Simulation summary

Task: estimate the r2SCAN meta-GGA result for ZnIrCa2C (P4/mmm, No. 123).
Answer: DOS at EF with SOC 0.44 per eV per atom and E_coh with spin-orbit coupling 4.26 eV atom⁻¹

Q: What does r2SCAN meta-GGA give for Pt2BaGeSb (P2_1/m, No. 11)?
A: The DOS at EF with SOC is 0.43 per eV per atom.

Q: What does r2SCAN meta-GGA give for NiAuSe2 (P21/m)?
A: The DOS at EF with SOC is 0.32 per eV per atom.

Task: estimate the r2SCAN meta-GGA result for Pu2RuPt3Si4 (P-4m2).
Answer: DOS at EF with SOC 0.68 per eV per atom

Q: What does r2SCAN meta-GGA give for AgPt9Mg2 (P4/mmm, No. 123)?
A: The DOS at EF with SOC is 0.82 per eV per atom.

Q: What does r2SCAN meta-GGA give for PdPaSi (P3m1, No. 156)?
A: The DOS at EF with SOC is 1.01 per eV per atom.

Task: estimate the r2SCAN meta-GGA result for Zr3RhIrAuZn3 (P-6).
Answer: DOS at EF with SOC 0.57 per eV per atom

Q: What does r2SCAN meta-GGA give for Ag5PtCa6 (Cmmm, No. 65)?
A: The DOS at EF with SOC is 0.71 per eV per atom.